Calculated properties

At the r2SCAN-D4/SMD//B3LYP-D4 level, the aqueous cleavage of the Si-O bond of SiF3-OZr(OH)3 (a cluster model of a silicate of Zr) by HF with H3O⁺ (3 further explicit waters, etchant at 1 mol/L, its parts already together, associative path) (remark: this method missed its lab check; includes the metal's uptake of water; the metal may hold too few waters; forms with a further bridge, which can be much lower, were left out) shows a free energy of adduct intermediate IM3 with respect to the isolated reactants at 25 °C of -64.4 kJ mol⁻¹, a free-energy change at 25 °C on going from the separated reactants to the fourth transition state (in which Si–O breaks and H is transferred) of -34.9 kJ mol⁻¹ and a G(product complex) − G(separated reactants) at 25 °C of -58.9 kJ mol⁻¹.
At the PBE0-D3(BJ)/SMD//B3LYP-D4 level, the aqueous-phase hydrolysis of the Si-O linkage by H₃O⁺ in the Si(OSiH₃)F₂-OSiH₃ cluster representing SiO₂ (6 extra explicit H2O, [etchant] = 1 M, associative pathway) (remark: this method missed its lab check; probably too high, as the hydronium must stay beside the bond) shows a free energy of adduct intermediate IM3 with respect to the isolated reactants at 25 °C of 54.9 kJ mol⁻¹, a Gibbs free energy of the fourth transition state (Si-O bond cleavage) relative to the separated reactants at 25 °C of 58.6 kJ mol⁻¹ and a G(product complex) − G(separated reactants) at 25 °C of 37.9 kJ mol⁻¹.
According to PBE0-D3(BJ)/SMD//B3LYP-D4, Si-Si bond cleavage in SiH₂(NH₂)-SiH₃ by HF₂⁻ in aqueous solution (Si-rich SiN_x cluster model) (3 extra explicit H2O, [etchant] = 1 M, associative pathway) (remark: this method missed its lab check) has a relative free energy ΔG of the bond-cleaved intermediate Int3 bearing a new group on the centre at 25 °C (separated reactants taken as zero) of 6.0 kJ mol⁻¹, a G_rel of the 4th TS (H transfer, 25 °C, zero at separated reactants) of 20.1 kJ mol⁻¹ and a G(product complex) − G(separated reactants) at 25 °C of -102.4 kJ mol⁻¹.
At the ωB97M-V/SMD//B3LYP-D4 level, the aqueous etch step in which acetic acid breaks the In-P bond of the InP model cluster In(OH)₂(H₂O)-PH₂ (3 extra explicit H2O, [etchant] = 1 M, incoming ligand coordinates to the metal first) (remark: this method missed its lab check; includes the metal's uptake of water; the metal may hold too few waters) shows an IM3 free energy (ΔG) measured from the separate reactants at 25 °C with a new group other than water attached to the metal before bond cleavage of -5.9 kJ mol⁻¹, a Gibbs free energy of the fourth transition state (In-O bond cleavage) relative to the separated reactants at 25 °C of 6.1 kJ mol⁻¹, a fourth-intermediate Gibbs energy measured from the separated reactants, with the bond whole and a new group other than water on the metal, 25 °C of -3.7 kJ mol⁻¹, a G(TS5, In–P cleavage) − G(separated reactants) at 25 °C of -2.4 kJ mol⁻¹ and a G(product complex) − G(separated reactants) at 25 °C of -19.0 kJ mol⁻¹.
According to ωB97M-V/C-PCM//B3LYP-D4, Si-N bond scission by aqueous H₃PO₄ in SiF₃-NHSiF₃ (a model cluster for Si3N4) (3 extra explicit H2O, [etchant] = 1 M, associative pathway) (remark: this method missed its lab check) has a free energy of adduct intermediate IM3 with respect to the isolated reactants at 25 °C of -8.7 kJ mol⁻¹, a free-energy change at 25 °C on going from the separated reactants to the fourth transition state (in which Si–N breaks and H is transferred) of 7.7 kJ mol⁻¹ and a G(product complex) − G(separated reactants) at 25 °C of -10.7 kJ mol⁻¹.
According to PBE0-D3(BJ)/SMD//B3LYP-D4, HO₂⁻ oxidation of the Si–H bond in SiH(NH₂)₂-H in water (cluster model of H-rich nitride or polysilazane) (1 M etchant, +3 explicit H2O, multi-step oxidation) (remark: this method missed its lab check) has a free energy of adduct intermediate IM3 with respect to the isolated reactants at 25 °C of -17.5 kJ mol⁻¹, a Gibbs energy of the fourth transition state relative to the separated reactants (H-O forms, Si-H breaks, O-O breaks and H transfer, 25 °C) of 43.8 kJ/mol and a G(product complex) − G(separated reactants) at 25 °C of -435.8 kJ mol⁻¹.
According to PBE0-D3(BJ)/SMD//B3LYP-D4, the aqueous cleavage of the Si-N bond of Si(NH2)(OH)2-N(SiH3)2 (a cluster model of silicon nitride) by HF2⁻ with NH4⁺ (3 further explicit waters, etchant at 1 mol/L, its parts already together, associative path) (remark: this method missed its lab check) has a free energy of adduct intermediate IM3 with respect to the isolated reactants at 25 °C of -1.3 kJ mol⁻¹, a Gibbs free energy of the fourth transition state (Si-N bond cleavage) relative to the separated reactants at 25 °C of 8.0 kJ mol⁻¹ and a G(product complex) − G(separated reactants) at 25 °C of -44.1 kJ mol⁻¹.